Calculated properties

1. SiHF* → SiH* + F* on Ni/Si-terminated NiSi(111): RPBE//rev-vdW-DF2 (remark: not checked against measurements) reaction energy E_rxn, non-interacting separate adsorbates -0.83 eV
2. surface step NH3* + F* → NH2* + HF* on the (0001) face of cobalt: optB88-vdW//rev-vdW-DF2 (remark: not checked against measurements) reaction energy E_rxn, non-interacting separate adsorbates 0.87 eV
3. dissociation of adsorbed SiCl2I2 into SiClI2* and Cl* on Si-terminated NbSi2(10-12): r2SCAN+rVV10//rev-vdW-DF2 (remark: not checked against measurements) reaction energy E_rxn, non-interacting separate adsorbates -1.40 eV
4. the reaction CNH* → NH* + C* on Si-terminated ZrSi2(021) (axes c < a < b): optB88-vdW//rev-vdW-DF2 (remark: not checked against measurements) reaction energy E_rxn, non-interacting separate adsorbates -1.52 eV